Calculated properties

Q: What does r²SCAN give for KBa3CuO4 (I4mm)?
A: The density is 5.20 g/cm^3 and the energy relative to the most stable decomposition products is 10 meV per atom.

Task: estimate the HSE06+D3 result for NaBiO2 (Pm).
Answer: calculated smallest valence-to-conduction band separation at the same k-point 0.64 eV, calculated fundamental gap including spin–orbit effects 0.53 eV, density 7.52 g/cm^3 and energy relative to the most stable decomposition products 78 meV per atom

Task: estimate the r²SCAN result for Na2Ba(O2)2 (I-42d).
Answer: atomic volume 16 Å³ per atom

Q: What does r²SCAN give for VNi2Rh (I4/mmm)?
A: The magnetic moment is 0.1 μB per atom.